HSE06 gives the point defect Ag_Zn in cubic Zn₄NbTi [F4̄3m, no. 216] (1 out of 16) a density of states within about 0.4 eV of the Fermi energy of 0.799 states/eV per atom. Experimentally, VO2 (P21/c) has a work function of 4.81 eV. GGA-PBEsol predicts that the (110) orthorhombic VO₂ surface [Cmcm, no. 63] (d_slab = 9.3 Å) has a workfunction of 4.55 eV. r²SCAN+rVV10 predicts that Tl2SnF2Cl4 [C2/m] has an average distance from Cl to the nearest atom of 2.435 Å. rev-vdW-DF2 gives trigonal Fe₃MnSe₄F₄ [P3m1, no. 156] a density of states within about 0.4 eV of the Fermi energy of 0.927 states/eV per atom, a spin polarization near the Fermi level of -28.51 % and a largest atomic spin magnetic moment of 3.398 Bohr magnetons.